Calculated properties

BTe3O3F15 [P63/m, hexagonal], under biaxial strain of -3% in the (0001) plane | TPSSh | theoretical band-gap energy 5.82 eV
Al6PAs2Sb3 [P1], on the lattice of Ga6PAs2Sb3 | hybrid DFT (HSE06) | theoretical band-gap energy 1.37 eV
W4TaTi [F-43m, cubic] | SOGGA | theoretical band-gap energy 0.00 eV
HgCd2S3 [Imm2, orthorhombic] | vdW-DF | theoretical band-gap energy 0.53 eV
AlO [Imm2, orthorhombic] | HSE12s | theoretical band-gap energy 3.07 eV
CrAu2Ni [I-4m2], -3.6% uniaxial strain along [110], other dimensions held | DFT (r2SCAN) | theoretical band-gap energy 0.00 eV
Be3Zn3S4Te2 [P3m1], +1.5% biaxial strain in the (0001) plane | r2SCANh | theoretical band-gap energy 2.41 eV
PoCl2 [P4/mmm, tetragonal], initial space group P4/mmm | MS1 | theoretical band-gap energy 0.00 eV
C9Fe3O9Te2 [P-1, triclinic], pressure: 1 GPa | hybrid DFT (HSE06) | theoretical band-gap energy 2.52 eV
K3TeO4F [P-43m, cubic] | hybrid DFT (HSE06) | theoretical band-gap energy 5.13 eV
C2H5O3Re [P21/c, monoclinic], pressure: 3 GPa | SCAN | theoretical band-gap energy 3.88 eV
Au5Fe2Si [Pbam, orthorhombic] | HISS (remark: not the ground state) | theoretical band-gap energy 0.00 eV
GaKGeO4 [I-4, tetragonal] | SG4 | theoretical band-gap energy 2.24 eV
AlGaIn2As4 [R3m, rhombohedral] | DFT (PBEsol) | theoretical band-gap energy 0.00 eV
AlCsS2 [C2/c, monoclinic], -1.5% uniaxial deformation along [010] | evGW0@r2SCAN | theoretical band-gap energy 5.66 eV
WVS4 [Cmm2], on the lattice of WMoS4 | optB88-vdW | theoretical band-gap energy 0.00 eV
BeCuSe2 [I-42d, tetragonal], -1% uniaxial deformation along [110] | hybrid DFT (HSE06) | theoretical band-gap energy 0.00 eV
TaRuPb2O6 [P4/mmm, tetragonal] | r2SCAN+rVV10 | theoretical band-gap energy 0.00 eV
MnIn3Cd2S8 [R-3m, rhombohedral] | hybrid DFT (HSE06) | theoretical band-gap energy 0.00 eV
Ru3ZrN4 [Cmmm, orthorhombic], pressure: 6 GPa | DFT (PBEsol) | theoretical band-gap energy 0.00 eV
Nb4MoGe3 [I4/mcm] | hybrid DFT (HSE06) | theoretical band-gap energy 0.00 eV
cubic double perovskite NbAlSr2O6, +2.25% (111) biaxial strain, out-of-plane dimension fixed | HISS | theoretical band-gap energy 5.24 eV
2H-CuYO2, under biaxial strain of -1.2% in the (10-10) plane | GW (G0W0 from HSE06) | theoretical band-gap energy 4.09 eV [expt.: unstrained CuYO2 (phase not stated): optical gap 3.5 eV]
Hg3AsCl3 [Pm] | DD-RSH-CAM | theoretical band-gap energy 1.73 eV
RuCaSrH6 [F-43m, cubic] | PBEsol+DMFT | theoretical band-gap energy 2.64 eV
InPt2 [P63/mmc, hexagonal], pressure: 15 GPa | DFT (PBEsol) | theoretical band-gap energy 0.00 eV
Ag2Sb2MnSe6 [C2/m] | DFT (PBEsol) | theoretical band-gap energy 0.00 eV
SnMg3Ge5P6 [Cm, monoclinic] | hybrid DFT (HSE06) | theoretical band-gap energy 0.00 eV
CrCa2I6 [P-31m, trigonal], pressure: 1 GPa | hybrid DFT (HSE06) | theoretical band-gap energy 0.00 eV
Sn3Pd [Cmce, orthorhombic], under biaxial strain of +0.5% in the (001) plane | DFT (LDA) | theoretical band-gap energy 0.00 eV
HfSn4S8Se2 [C2/m] | HSE06+D3(BJ) | theoretical band-gap energy 1.25 eV
Pt7VGe2 [I4/mmm, tetragonal] | DFT (PBEsol) | theoretical band-gap energy 0.00 eV